[r2SCAN+U] NiMgP2O7 in P-1, no. 2: electrons per atom (filled shells, Ni 3d) = 8.2, band centre from the valence band top (filled shells, Ni 3d) = -2.43 eV, electrons per atom (filled shells, P 3p) = 1.1, band centre from the valence band top (filled shells, P 3p) = -5.61 eV, electrons per atom (filled shells, O 2p) = 5.1, band centre from the valence band top (filled shells, O 2p) = -3.14 eV
[r2SCAN meta-GGA] trinickel phosphide (Ni3P) in Cmcm, no. 63: electrons per atom (filled shells, Ni 3d) = 8.9, band centre from the Fermi level (filled shells, Ni 3d) = -2.22 eV, electrons per atom (filled shells, P 3p) = 3.8, band centre from the Fermi level (filled shells, P 3p) = -6.17 eV
[r2SCAN meta-GGA] Sc3Zr3MnAs2 in P-62m: electrons per atom (filled shells, As 4s) = 1.5, band centre from the Fermi level (filled shells, As 4s) = -11.60 eV, electrons per atom (filled shells, As 4p) = 3.9, band centre from the Fermi level (filled shells, As 4p) = -3.74 eV
[r2SCAN meta-GGA] Sc4CuIn3 in P4/mmm: electrons per atom (filled shells, In 5p) = 2.5, band centre from the Fermi level (filled shells, In 5p) = -2.57 eV
[r2SCAN+U] Eu2FeVO6 in P21/c: electrons per atom (filled shells, Eu 5d) = 1.0, band centre from the Fermi level (filled shells, Eu 5d) = -4.70 eV, electrons per atom (filled shells, Eu 4f) = 6.5, band centre from the Fermi level (filled shells, Eu 4f) = -0.75 eV, electrons per atom (filled shells, Fe 3d) = 5.7, band centre from the Fermi level (filled shells, Fe 3d) = -7.06 eV
[r2SCAN meta-GGA] Ca2Pt4Ga3Al in P-4m2: electrons per atom (filled shells, Al 3p) = 2.1, band centre from the Fermi level (filled shells, Al 3p) = -3.90 eV
[r2SCAN+rVV10] KTlS in P21/m: electrons per atom (filled shells, K 3p) = 6.0, band centre from the valence band top (filled shells, K 3p) = -13.89 eV, electrons per atom (filled shells, Tl 6s) = 1.7, band centre from the valence band top (filled shells, Tl 6s) = -4.78 eV, electrons per atom (filled shells, Tl 6p) = 1.2, electrons per atom (filled shells, S 3p) = 4.9
[r2SCAN+rVV10] AuFr2Cl5 in I4mm, no. 107: electrons per atom (filled shells, Au 5d) = 9.0, band centre from the valence band top (filled shells, Au 5d) = -4.32 eV, electrons per atom (filled shells, Cl 3p) = 5.5, band centre from the valence band top (filled shells, Cl 3p) = -2.16 eV
[r2SCAN meta-GGA] Hf5BN4 in I4/m, no. 87: electrons per atom (filled shells, Hf 5d) = 2.5, band centre from the Fermi level (filled shells, Hf 5d) = -4.42 eV, electrons per atom (filled shells, B 2p) = 2.6, band centre from the Fermi level (filled shells, B 2p) = -2.96 eV, electrons per atom (filled shells, N 2p) = 4.1, band centre from the Fermi level (filled shells, N 2p) = -5.50 eV
[r2SCAN+U] Fe3LaBa2O9 in P-3m1, no. 164: electrons per atom (filled shells, Fe 3d) = 5.7, band centre from the valence band top (filled shells, Fe 3d) = -5.60 eV, electrons per atom (filled shells, O 2p) = 5.1, band centre from the valence band top (filled shells, O 2p) = -2.26 eV
[r2SCAN meta-GGA] Pd9CrTe2 in P4/mmm, no. 123: electrons per atom (filled shells, Te 5p) = 3.8, band centre from the Fermi level (filled shells, Te 5p) = -5.40 eV
[r2SCAN meta-GGA] Yb4Hf3O12 in P-1: electrons per atom (filled shells, O 2p) = 4.9, band centre from the valence band top (filled shells, O 2p) = -2.65 eV